First-principles data

monoclinic (P21/c) HfO2 with Mn on 3.12% of the cation sites and compensating vacancies on 1.56% of the O sites, stress-free, one quasi-random Hf31MnO63 cell by r2SCAN+rVV10 => average AIM (Bader) charge of Mn 1.51 e, average AIM (Bader) charge of Hf 2.72 e, average AIM (Bader) charge of O -1.36 e